Computed values

Sn<sub>7</sub>Se<sub>5</sub>Te<sub>2</sub> (space group R-3m, #166), applied [0001]–[1-100] shear of +2.25%
functional: LDA
calculated VBM–CBM gap: 0.00 eV

Os<sub>2</sub>CoGe (space group F-43m, #216)
functional: PBEsol
average volume per atom: 13.4 A^3/atom